TASK run on interstitial H near the interface of amorphous Al2O3 on bixbyite In2O3(001), 2.6 Å into the bixbyite In2O3 from interface 2, bonded to 1 O at charge +1, bonded to 1 In at charge -1 (remark: one site in one model; shallow levels aren't counted) finished: energetically favoured charge state throughout the energy gap of In2O3 in the bixbyite structure = 1 e